Simulation summary

BaTeF6 (space group C2); DFT-HSE06; calculated direct band gap 6.038 eV; median of the energy distribution of optical transitions 11.83 eV
InCoS2 (space group P63/mmc); MACE-MPA-0 (machine-learned potential); C44 8.04 GPa; polycrystalline Poisson's ratio ν (Hill average) 0.355; polycrystalline P-wave velocity 3.559 km/s; S-wave velocity of the polycrystalline material 1.686 km/s; θ_D from the mean sound velocity 210.4 K
La4SeS3O4 (space group Cm); DFT-PBEsol; mean atomic volume 19 Å³ per atom
BaCu2S2 (space group I4/mmm), +1.5% uniaxial strain along [110]; vdW-DF-cx; calculated direct band gap 0.403 eV; vs measured: unstrained BaCu2S2 (α, Pnma): band gap = 2.3 eV